| Compound | Symmetry | Case | Functional | Remark | Result |
|---|---|---|---|---|---|
| MgO | Fm-3m | Nb on Mg's site, net spin 0 μB at charge +3 and 1 μB at charge +2 | r2SCAN meta-GGA | such values missed their lab check | emission width at 0 K (electron capture at charge +3) 0.71 eV |
| β-phase Si₃N₄ (0001) surface with areal densities of 6.0 NH₂/nm² and 6.0 NH/nm² | - | band of the N-H stretch of hydrogen-bonded NH2 bonded to Si (the higher in wavenumber of 2 such; one mode per cell) at the reacting site after the step N-Hf(NH2)(NMe2)2* + NH3 → N-Hf(NH2)2(NMe2)* + HNMe2 (earlier: Hf(NMe2)4 binds at N-H and loses NMe2 as HNMe2, then NH3 replaces the grafted group's NMe2 with NH2, releasing HNMe2), simulation cell of 1.5 nm² | r²SCAN+rVV10 | such values missed their lab check in r2SCAN+rVV10; the product may have lower forms | harmonic wavenumber 3550 cm-1; harmonic wavenumber with D in place of H 2607 cm-1 |
| bare W(110) | - | ordered monolayer of the carboxylic acid C9H18O2 (R-COOH → RCOO* + ½ H2, R = octyl), 4.72 molecules per nm², 1 per cell | r²SCAN+rVV10 on rev-vdW-DF2 geometries | not checked against measurements; a carboxylate has bent over, and binds through its carbon too | reaction energy per molecule (from the uncoated surface and the gas, negative if favourable) -2.96 eV |
| hydroxylated α-cristobalite SiO₂(101) (single silanols, 4.9 OH/nm²) | - | C atom (in C9H23HfN2O; bonded to 3 H and N; 3.9 Å above the adsorbate-free surface's top heavy atom) of the adsorbed product of the step O-Hf(NEtMe)3* + iPrOH → O-Hf(NEtMe)2(OiPr)* + HNEtMe (earlier: Hf(NEtMe)4 binds at O-H and loses NEtMe as HNEtMe), at a coverage of 0.61/nm² | HSE06 ΔSCF on r²SCAN+rVV10 geometries | not checked against measurements; the product may have lower forms | core-level C 1s binding-energy shift (relative to C bonded to 3 H and N in gaseous Hf(NEtMe)4, a mean over 4 such atoms) -0.18 eV |
| clean rutile GeO₂ (110) surface | - | ordered monolayer of the phosphonic acid C4H11O3P (R-PO(OH)2 → RPO3H* + H*, R = butyl, H* on a surface anion), molecules packed at 3.74 per nm², 2 to a cell | rev-vdW-DF2 | this kind of calculation missed its lab check; sensitive to the slab's thickness; a proton has passed between the heads, so the equation gives their average form | monolayer thickness (from the uncoated surface's top atom to the molecules', not counting H) 6.0 Å |
| amorphous In-Ga-Zn oxide (In:Ga:Zn = 1:1:4) | - | Zn atom (bonded to 4 O; 3.41 Å from the defect) at interstitial H (charge -1; as H on metal; nearest metals Zn at 1.6 Å, Zn at 1.8 Å, Zn at 2.7 Å, Zn at 3.0 Å and Ga at 3.1 Å) | LAK on r²SCAN geometries | such values missed their lab check; a learned potential made the glass; usually not the lowest form at this charge | quadrupole coupling C_Q of ⁶⁷Zn -22.3 MHz |
| reaction SiH₂I₂* → SiH₂I* + I* on Si-terminated TaSi₂(101̄2) precovered with 7.9 CH₃O per nm² | - | A = 1.53 nm² | harmonic transition-state theory on r²SCAN+rVV10//rev-vdW-DF2 | the same calculation in rev-vdW-DF2 missed its lab check on clean surfaces' barriers; the surface itself rearranges; the layer rearranges into a lower form than its reference; an adsorbed state may be short-lived; it may split as it lands; the layer has a lower arrangement that the search missed; counts from the reactant's rearranged layer; the top may be too high, as its layer is in a higher form than the reactant's; the search may have missed a lower arrangement of the layer; may include a further rebuilding of the surface; the barrier may be far too high, as the top wasn't joined to the reactant; no saddle, as the path falls straight to the products; further bonds break past the saddle | log10 of the forward rate constant in s⁻¹ (200 °C) -1.4; log10 of the forward rate constant in s⁻¹ (300 °C) 0.8; log10 of the forward rate constant in s⁻¹ (400 °C) 2.4 |
| amorphous InGaZnO_x (In/Ga/Zn molar ratio 4/1/1) | - | O atom (bonded to 4 In; 2.78 Å from the defect) at an O vacancy holding two H (charge +2; as one H on metal and a hydroxyl; the missing O was bonded to 4 In; nearest metals In at 2.1 Å, In at 2.3 Å, In at 2.5 Å, In at 2.6 Å and Ga at 3.3 Å) | r2SCAN meta-GGA | such values missed their lab check; a learned potential made the glass | quadrupole coupling C_Q of ¹⁷O 2.02 MHz; field-gradient asymmetry η 0.47 |
| homogeneous gas-phase protolytic reaction between SiH₂(OCH₃)₂ and H₂ producing SiH₃OCH₃ and CH₃OH | - | - | ωB97M-V//ωB97X-D3(BJ) | - | Eckart tunneling factor at the highest transition state (100 °C) 2.4; Eckart tunneling factor at the highest transition state (200 °C) 1.7; Eckart tunneling factor at the highest transition state (300 °C) 1.4; Eckart tunneling factor at the highest transition state (400 °C) 1.3 |
| platinum dialuminide (PtAl₂) | Fm3̄m | free-standing (100) slab, 1.08 nm thick,, 7 atomic layers, symmetric Al termination | RPBE on rescaled r²SCAN geometries | - | density of states at the Fermi level 0.522 states/(eV atom) |
| Mo3Al | Pm-3n | La migration by the vacancy mechanism, on Mo's site, paired with a vacancy of Mo | r2SCAN meta-GGA | - | magnetic moment of La (at the transition state) 0 μB; relaxation volume (at the transition state) 13.4 Å³; shortest La-Mo distance (at the transition state) 2.47 Å; shortest La-Al distance (at the transition state) 2.82 Å |
| wurtzite gallium nitride | - | complex of lithium in an interstitial position and a cadmium-on-gallium substitution, charge +1, spin 1/2, about Cs symmetry, nucleus: Ga with 4 N at 1.94 to 1.95 Å, 1.95 Å from the atom with the most spin | HSE06 hybrid DFT | the isotropic part lacks core polarization | isotropic ⁶⁹Ga hyperfine coupling a -83.2 MHz; axial ⁶⁹Ga hyperfine coupling b (A∥ = a + 2b) 1.67 MHz |
| a Ge dangling bond (backed by two Si and one Ge) near the interface of SiO2 on relaxed Si0.5Ge0.5(001) | - | 0.5 Å into the Si0.5Ge0.5 from interface 2, total charge 0, reaction: Ge-H + H2O → Ge-OH + H2 | r²SCAN + transition-state theory with a kT/h prefactor | one path at one site in one model; the products have a lower arrangement; not checked against measurements | log10 of the zero-point-corrected reverse rate per second (at 125 °C) 0.1; log10 of the zero-point-corrected reverse rate per second (at 400 °C) 5.6 |
| reaction cyclo[CH2CH2CH2CHCHCH]* → chd* + H* on Mo/Si-terminated tetragonal MoSi2(110) | - | chd: 1,3-cyclohexadiene | rev-vdW-DF2 | this method missed its lab check | activation barrier from the adsorbed reactant 0.42 eV |
| pristine Rh(111) | - | C atom (bonded to H, 2 C and Ru; C-C 1.41 to 1.43 Å, C-Ru 2.27 Å; one of 5 alike) of intact adsorbed RuCp2, at a coverage of 1.01/nm² | RPBE ΔSCF on r²SCAN+rVV10 geometries | not checked against measurements; partly dissociated, with a bond stretched by over 18%; at best metastable, as a reacted form is lower | core-level C 1s binding-energy shift (relative to C bonded to H, 2 C and Ru in gaseous RuCp2, after adding the adsorbate-free surface's work function) -0.58 eV |
| tantalum nitride (TaN) | P6̄m2 | one I atom captured by the N monovacancy, I coordinated by 6 Ta and 8 N | PBEsol on rescaled r²SCAN geometries | not checked against measurements; the small cell strains the interstitial, raising its energy; the small cell strains the trapped impurity, raising its energy | binding energy of interstitial I to the vacancy (positive if they attract, without zero-point energy) 8.33 eV; binding energy of interstitial I to the vacancy (positive if they attract, with zero-point energy from r2SCAN) 8.33 eV |
| amorphous InGaZnO_x (In/Ga/Zn molar ratio 3/1/2) | - | O atom (neighbours Ga at 1.85 Å (which has 4 O), In at 2.13 Å (3 O), In at 2.14 Å (5 O); 3.47 Å from the defect) at an O vacancy holding one H (charge 0; as H on metal; the missing O was bonded to 2 In and 1 Ga; nearest metals Ga at 1.8 Å, In at 2.4 Å, In at 2.5 Å, Ga at 3.1 Å and Zn at 3.2 Å) | r2SCAN meta-GGA | a learned potential made the glass; it may ionize in a larger cell; this form is never the stable one in HSE06 | net s spin on the atom (in its PAW sphere) 0.011 electrons; net p spin on the atom (in its PAW sphere) 0.046 electrons |
| amorphous indium zinc oxide with an atomic In:Zn ratio of 1:2 | - | Zn atom (neighbours O at 1.92, 1.99 and 2.00 Å; H at 1.75 Å; nearest metal Zn at 3.02 Å; 1.75 Å from the defect) at an O vacancy holding two H (charge 0; as two H on metals; the missing O was bonded to 1 In and 3 Zn; nearest metals Zn at 1.9 Å, Zn at 2.0 Å, In at 2.1 Å, Zn at 2.7 Å and Zn at 2.9 Å) | LAK ΔSCF on r²SCAN geometries | not checked against measurements; a learned potential made the glass | core-level Zn 2p binding-energy shift (relative to its element's mean in the defect-free film) 0.74 eV |
| luzonite AlGa₃As₄ | - | tungsten-on-aluminum substitution, chemically ordered alloy | r2SCAN meta-GGA | this charge state isn't settled | Bader charge of the W atom (defect charge 0) 0.88 e |
| Cu(hfac)2 adsorbed on Al/Cu-terminated θ-CuAl2(101) | - | hfac: hexafluoroacetylacetonate | detailed balance with unit sticking on RPBE//rev-vdW-DF2 | the same calculation in rev-vdW-DF2 missed its lab check on binding energies; a bond is so stretched that an adsorbate may be little more than its pieces; some starts fell apart, so it may be short-lived | log10 of the desorption rate constant in s⁻¹ (200 °C) 1.4; log10 of the desorption rate constant in s⁻¹ (300 °C) 4.3; log10 of the desorption rate constant in s⁻¹ (400 °C) 6.3 |
| 4H-silicon carbide | - | complex of hydrogen in an interstitial position and a titanium-on-silicon substitution, 4H polytype, charge 0, spin 1/2, on the quasi-cubic site of Si, about Cs symmetry, nucleus: C with 4 Si at 1.89 to 1.91 Å, 5.15 Å from the atom with the most spin | HSE06 hybrid DFT | this charge is never the stable one | isotropic ¹³C hyperfine coupling a 8.39 MHz; axial ¹³C hyperfine coupling b (A∥ = a + 2b) 1.03 MHz; net spin on the atom (in its Voronoi cell) 0.010 electrons; net s spin on the atom (in its PAW sphere) 0.001 electrons; net p spin on the atom (in its PAW sphere) 0.005 electrons |
| reaction Mo(PhEt)2* → Mo(cyclo[C(CHCH3)CHCHCHCHCH])(PhEt)* + H* on Mo(321) precovered with 7.8 H per nm² | - | 1.67 nm² cell, PhEt: ethylbenzene | RPBE//rev-vdW-DF2 | an adsorbate's ring lies on the surface, and has nearly left its metal | activation barrier from the adsorbed reactant 0.93 eV |
| aqueous-phase scission of the Si-O linkage by H₂PO₄⁻ in the Si(OSiH₃)(CH₃)₂-OSiH₃ cluster representing an organosilicate low-κ dielectric | - | extra explicit waters: 3, etchant: 1 M, mechanism: associative | ωB97M-V/SMD//B3LYP-D4 | this method missed its lab check | electronic energy of the reactant complex relative to the separated reactants -34.2 kJ/mol; electronic energy of the intermediate relative to the separated reactants (adduct) 8.2 kJ/mol; electronic energy of the second transition state relative to the separated reactants (Si-O breaks and H transfer) 26.0 kJ/mol; electronic energy of the product complex relative to the separated reactants -43.6 kJ/mol |
| Ru₄₅W₃₀C₂₅ (amorphous) | - | structure obtained by quenching the liquid | r²SCAN on PBEsol geometries | some light atoms bonded to each other; a learned potential made the glass | rough share of the projected density of states at the Fermi level (on Ru) 67 %; rough share of the projected density of states at the Fermi level (on W) 30 %; rough share of the projected density of states at the Fermi level (on C) 3 % |